Simulation summary

compound & case & functional & remark & result \\
\hline
a shorted capacitor of tetragonal (P4mm) PbTiO3 (001) between SrO-ended SrMoO3(001) electrodes & 17 cation planes thick, ending in TiO2, cubic perovskite SrMoO3 strained to fit the film, abrupt single-domain model & LDA on r2SCAN+rVV10 geometries & the same calculation in r2SCAN+rVV10 missed its lab check; sensitive to the k-mesh; carriers spilled into the film in r2SCAN+rVV10, so barriers and fields reflect a pinned band edge, not the interface; includes any change in the interface's bonding & change in electron Schottky barrier height on polarization reversal (P away from minus toward the electrode) 0.95 eV \\
a shorted capacitor of polar (Pca21) Hf0.5Zr0.5O2 (001) between Mo(110) electrodes & 10 cation planes thick, ordered alloy, bcc Mo strained to fit the film, abrupt single-domain model, polarization counted from cubic fluorite & RPBE on r2SCAN+rVV10 geometries & the same calculation in r2SCAN+rVV10 missed its lab check; includes any change in the interface's bonding & change in electron Schottky barrier height on polarization reversal (P away from minus toward the electrode) 0.18 eV \\
short-circuited Pt(111)/ZrO$_{2}$(111)/Pt(111) capacitor with the film in the ferroelectric Pca2_1 phase & 6 cation planes thick, fcc Pt strained to fit the film, abrupt single-domain model, polarization counted from cubic fluorite & r2SCAN+rVV10 & this method missed its lab check; includes any change in the interface's bonding & change in electron Schottky barrier height on polarization reversal (P away from minus toward the electrode) 0.09 eV; n-type SBH difference between polarization states (away from minus toward the electrode, scaled to large film thickness) 0.09 eV; screening length λ$_{eff}$ 0.012 Å \\
zero-bias junction of FE Hf$_{0.5}$Zr$_{0.5}$O$_{2}$(001) (Pca2_1) with V-terminated VN(111) on both sides & 8 cation planes thick, ordered alloy, rock-salt VN strained to fit the film, abrupt single-domain model, polarization counted from cubic fluorite & PBEsol with a finer k-mesh on r2SCAN+rVV10 geometries & the same calculation in r2SCAN+rVV10 missed its lab check; includes any change in the interface's bonding & change in electron Schottky barrier height on polarization reversal (P away from minus toward the electrode) -0.30 eV \\